First-principles data

AgAl2S4 (P-42m), +1.5% biaxial strain in the (001) plane by r2SCAN+D3(BJ)-ATM → density of electronic states g(E) within roughly 0.2 eV on either side of the Fermi level 0.649 states/eV per atom, energy difference ΔE with respect to the unstrained lattice 2.893 meV per atom, average in-plane normal stress (+ tensile, − compressive) 1.293 GPa
ZrTi2V6 (C2/m) by AM05 → density of electronic states g(E) within roughly 0.2 eV on either side of the Fermi level 1.587 states/eV per atom
trigonal WNb<sub>2</sub>S<sub>4</sub>Se<sub>2</sub> (#156) by LDA → density of electronic states g(E) within roughly 0.2 eV on either side of the Fermi level 0.659 states/eV per atom
trigonal CoAg<sub>2</sub>CuIn<sub>2</sub> (#156) by optB86b-vdW → density of electronic states g(E) within roughly 0.2 eV on either side of the Fermi level 0.711 states/eV per atom, spin polarisation near the Fermi level -56.05 %, largest on-site spin moment 1.071 Bohr magnetons
hexagonal VCu<sub>3</sub> (#194) by HSE06 (remark: not the ground state) → density of electronic states g(E) within roughly 0.2 eV on either side of the Fermi level 0.338 states/eV per atom, spin polarisation near the Fermi level 0.72 %, VRH shear modulus G 42.32 GPa, Hill-averaged Young's modulus 113.0 GPa, c<sub>11</sub> 174.6 GPa, c<sub>12</sub> 108.5 GPa
Ba2IrHgN (P4/mmm) by r²SCAN → density of electronic states g(E) within roughly 0.2 eV on either side of the Fermi level 0.473 states/eV per atom
hexagonal TaReGe (#189), on the lattice of TaCrGe by PBEsol → density of electronic states g(E) within roughly 0.2 eV on either side of the Fermi level 0.715 states/eV per atom
orthorhombic aluminum antimonide (AlSb) (#63) by PBEsol → density of electronic states g(E) within roughly 0.2 eV on either side of the Fermi level 0.333 states/eV per atom, mean Fermi velocity ⟨v<sub>F</sub>⟩ 8.467 10⁵ m/s, ΔE relative to Cm -131.5 meV per atom
orthorhombic Hf<sub>2</sub>Pd<sub>2</sub>SiGe<sub>3</sub> (#38) by r²SCAN → density of electronic states g(E) within roughly 0.2 eV on either side of the Fermi level 0.246 states/eV per atom
tetragonal ZrIr (#123) by WC → density of electronic states g(E) within roughly 0.2 eV on either side of the Fermi level 0.938 states/eV per atom, mean Fermi velocity ⟨v<sub>F</sub>⟩ 4.989 10⁵ m/s
monoclinic La<sub>2</sub>V<sub>2</sub>C<sub>3</sub> (#12) by PBEsol → density of electronic states g(E) within roughly 0.2 eV on either side of the Fermi level 0.634 states/eV per atom
trigonal Fe<sub>3</sub>Co<sub>4</sub>Sn<sub>2</sub> (#164) by PBEsol+SOC → density of electronic states g(E) within roughly 0.2 eV on either side of the Fermi level 0.873 states/eV per atom, largest on-site spin moment 2.842 Bohr magnetons, maximum absolute m<sub>orb</sub> over all atomic sites 0.063 Bohr magnetons